{"compound": "monoclinic Ga₂O₃", "system": "Na dopant on a Ga site, on the Ga site with 6 O neighbours at a mean 2.00 Å, net spin 2 μB at charge +2 and 1 μB at charge +1", "method": "HISS", "remark": "the host also self-traps holes; such barriers missed their lab check, and real ones can be far lower", "classical hole-capture energy barrier from the crossing of the configuration-coordinate curves, initial charge +1 [eV]": 0.01, "Marcus activation energy for hole capture by the defect in charge state +1 [eV]": 0.01}